Computed values

r2SCAN+D3(BJ)-ATM gives MgTiAu2Si2 (space group P-6m2, no. 187) a V/N of 16.5 Å^3/atom.
PBEsol predicts that PtZn2 (space group I4/mmm, no. 139) has an in-plane ρ_0 × λ (⊥ c) of 10.53 10⁻¹⁶ Ω m² and a c-axis resistivity–mean free path product of 7.316 10⁻¹⁶ Ω m².
r2SCAN predicts that ZnCdTe2 (space group P-4m2) has a V/N of 31.8 Å^3/atom.
WC predicts that Li2ZrGeN2O2 (space group Pmm2, no. 25) (remark: doubtful: it includes the strain energy of another functional's geometry) has a ΔE_mix vs. Pmmn LiGeNO and Pmmn LiZrNO of 113.1 meV/atom.
PET-OMAD-S (machine-learned potential) predicts that Cu2MgSiS4 (space group I-42m, no. 121) has an incompressibility of 81 GPa.
MACE-MPA-0 (machine-learned potential) predicts that NiLiZn5 (space group P4/mmm) has an elastic constant C44 of 28.01 GPa, a polycrystalline Poisson's ratio ν (Hill average) of 0.363, a longitudinal wave velocity of the polycrystalline aggregate of 4.058 km/s, a speed of sound (shear waves, polycrystal) of 1.883 km/s and a Debye temperature from elastic constants of 257.5 K.
HSE06 gives WC (space group Cmcm, no. 63) (keeping the WB lattice) a D(E) averaged from about 0.2 eV below to about 0.2 eV above E_F of 0.312 states/eV per atom and a mean magnitude of the group velocity on the Fermi surface of 7.823 10⁵ m/s.
PBEsol predicts that wurtzite ZnSe (space group P63mc, no. 186) (P = 2 GPa) has a cell length a of 3.941 angstrom, a length of lattice vector c of 6.482 angstrom, a ρ_calc of 5.500 g/cm3, a nearest-neighbor distance averaged over all atoms of 2.418 angstrom, a minimum first-shell distance around Zn of 2.418 angstrom and a longest Zn–neighbour distance in the first coordination sphere of 2.422 angstrom. Experimentally, ZnSe (wurtzite, P63mc) at ambient pressure has a = 4.01, c = 6.54 Å and a density of 5.26 g/cm³ (300 K).
MACE-MPA-0 (machine-learned potential) gives Y3ZnGa3Ge2 (space group P-62m, no. 189) (remark: without LO-TO splitting) a highest phonon wavenumber at q = 0 (without LO–TO splitting) of 185 cm⁻¹.
MS0 predicts that Ti3Rh (space group Fm-3m) (remark: not the ground state) has an E_form of -0.48 eV/atom.
HSE06 gives RhCu2Ga (space group P4/mmm, no. 123) (+3% strain along the [110] axis, no transverse cell relaxation) a calculated E_gap of 0.00 eV.
HSE06 gives Ca2AsF (space group Pmmn, no. 59) a calculated E_gap of 1.77 eV.
r2SCAN predicts that EuNiZnAl2 (space group I4mm, no. 107) has a speed of sound (shear waves, polycrystal) of 2.473 km/s and a Debye temperature from elastic constants of 312.0 K.
LDA predicts that Rb2ZnO2 (space group I4/mmm) has an incompressibility of 40 GPa.
PBEsol gives HgGeF6 (space group R-3m, no. 166) (keeping the HgHfF6 lattice) a lowest q = 0 optical phonon frequency ν_opt (minus sign if imaginary) of 39.93 cm⁻¹, an average high-frequency dielectric constant of 2.455 and a polarization-averaged long-wavelength refractive index of 1.567.
PBEsol+DMFT gives TaVAsP (space group Imm2, no. 44) a calculated E_gap of 0.00 eV.